First-principles data

Formula & Space group & Case & Functional & Theoretical band gap [eV] \\
\hline
hexagonal lanthanum oxysulphide & - & (0001) in-plane biaxial strain of +1.5%, no out-of-plane cell relaxation & PBEsol & 2.92 \\
HfZrNb$_2$O$_8$ & Pmm2 & +1.5% biaxial strain parallel to (001) & PBEsol & 0.00 \\
HfZr$_3$O$_8$ & P$\bar{4}$m2 & -3% strain applied along the [110] axis & GW (G₀W₀@PBE) & 5.63 \\
WMoTe$_4$ & - & 2D sheet & HSE06 & 1.52 \\